We ran DFT-LDA on Er2CCl2 (space group P-3m1) and found that its maximum spin magnetic moment on a single atom is 2.706 μ_B.
We ran HSE on YAlCu2O2Se2 (space group P4mm) (on the lattice of YScCu2O2Se2) (remark: doubtful) and found that its calculated electronic band gap is 0.41 eV.
When YPd2Zn (space group Pmma) is calculated with LAK (remark: doubtful: it includes the strain energy of another functional's geometry), the ΔEf is -0.60 eV atom⁻¹.
When HgZnSeTe (space group C2) (P1 order with 50% unlike pairs) is calculated with Stillinger-Weber (force field), the VRH shear modulus G is 22.40 GPa, the Young's modulus E in the Hill approximation is 59.57 GPa, the ω_max(Γ) of the simulation cell is 303.6 cm^-1, the energy relative to the ordered Cc structure is 7.425 meV/atom, the νH is 0.330 and the longitudinal sound speed in the polycrystalline material is 3.549 km/s.
We ran GGA-PBEsol on CoZn6Pd (space group P4/mmm) and found that its calculated electronic band gap is 0.00 eV.
When CdGa4Sb4S (space group R3m) (+1.6% uniaxial strain along [11-20]) is calculated with HSE, the average lateral strain is -0.368 %.
We ran r²SCAN on monoclinic AlNbO4 (space group C2/m) (-0.75% uniaxial strain along [010]) and found that its calculated direct gap Eg,dir is 4.294 eV.
We ran GGA-PBEsol on Pt4CuZn3 (space group I4/mmm) and found that its min. optical phonon freq. at Γ (imag. as negative) is 79.93 cm^-1.
When Pb2SnMg2Se5 (space group I4mm) is calculated with GGA-PBEsol, the orientationally averaged effective hole mass (harmonic average) is 0.175 m_0.
When ordered GaSe0.5S0.5 (space group P2/m) (+1% uniaxial strain along [010]) is calculated with PBE0, the calculated direct gap Eg,dir is 3.052 eV.
We ran optB86b-vdW on Y2Co5P2 (space group P4/mmm) (+3% biaxial strain in the (001) plane, other dimensions held) and found that its magnetic moment is 0.06 Bohr magnetons per atom.
When Ca4ZnO5 (space group I4) (+1.5% biaxial strain in the (001) plane) is calculated with r²SCAN, the strain energy Es is 4.387 meV/atom and the direction-averaged in-plane stress σip (positive for tension) is 3.677 GPa.
We ran GGA-PBEsol on BaVCl6 (space group R-3) and found that its ΔEf is -1.69 eV atom⁻¹.
When LaFe2CoC (space group P4/mmm) is calculated with GGA-PBEsol, the c13 is 121.0 GPa, the c33 is 292.6 GPa, the c44 is 59.47 GPa, the maximum spin magnetic moment on a single atom is 0.775 μ_B and the νH is 0.328.
We ran PET-OMat-S (machine-learned potential) on Ru3Ni3GeSi5 (space group P4mm) and found that its VRH shear modulus G is 62.30 GPa, its Young's modulus E in the Hill approximation is 168.0 GPa, its c11 is 218.9 GPa, its c12 is 194.2 GPa, its c13 is 128.1 GPa and its c33 is 320.9 GPa.
When Cs3SO4Br (space group P-43m) is calculated with GGA-PBEsol (remark: doubtful), the orientationally averaged effective hole mass (harmonic average) is 6.294 m_0.
When CaAs4 (space group P21/c) is calculated with r²SCAN, the calculated direct gap Eg,dir is 1.060 eV.
When stannite Ag2ZnSiSe4 (space group I-42m) (-1.5% biaxial strain in the (001) plane, other dimensions held) is calculated with HSE, the average nearest-neighbour interatomic distance is 2.390 Å, the shortest bond length from Ag to its first coordination sphere is 2.629 Å and the longest Ag bond length in the first coordination shell is 2.629 Å.
When C11H15CuCl2N2O2 (space group P1) (at 4 GPa) is calculated with mBJ, the orientationally averaged effective hole mass (harmonic average) is 4.808 m_0.
When Na2BaSrB2O6 (space group Cm) (+1% biaxial strain in the (100) plane) is calculated with GGA-PBEsol, the strain energy Es is 0.888 meV/atom and the direction-averaged in-plane stress σip (positive for tension) is 1.346 GPa.
We ran RPA@r²SCAN on VRh2 (space group I4/mmm) and found that its ΔEf is -0.29 eV atom⁻¹.
We ran HSE on VCo3B2 (space group P6/mmm) and found that its ΔEf is 0.09 eV atom⁻¹.
When C26H18N4Ni (space group Cmc21) (at 1 GPa) is calculated with HSE, the calculated direct gap Eg,dir is 2.171 eV.
When ZrCu4Zn (space group F-43m) is calculated with GGA-PBEsol, the bulk elastic modulus is 152 GPa.
When CO2 (space group Pbcn) is calculated with mTASK, the calculated direct gap Eg,dir is 10.25 eV.
When C4H4N6S2 (space group C2/c) is calculated with HSE06+D3(BJ), the calculated direct gap Eg,dir is 4.810 eV.
We ran r²SCAN+D3(BJ) on Zr3S4Te2 (space group P3m1) (at 3 GPa) and found that its a-axis lattice constant is 3.706 Å, its lattice parameter c is 17.77 Å, its theoretical density is 5.161 g/cm3, its average nearest-neighbour interatomic distance is 2.617 Å, its shortest bond length from S to its first coordination sphere is 2.520 Å and its longest S bond length in the first coordination shell is 2.569 Å.
When Cd5Hg3Se6Te2 (space group R3m) is calculated with HISS, the calculated electronic band gap is 0.54 eV.
When TaAg (space group P4/mmm) is calculated with OFR2, the ΔEf is 0.36 eV atom⁻¹.
As measured, AgGaSe2 (I-42d) has a band gap of 1.82 eV (chalcopyrite). We ran WC on chalcopyrite AgGaSe2 and found that its calculated direct gap Eg,dir is 0.405 eV.
We ran SCAN on Ga3Al3Sb2PAs3 (space group Cm) and found that its calculated electronic band gap is 1.04 eV.
When Mg2CuAlS4 (space group I-42m) (on the lattice of Mg2CuAlSe4) is calculated with HSE, the calculated electronic band gap is 2.81 eV.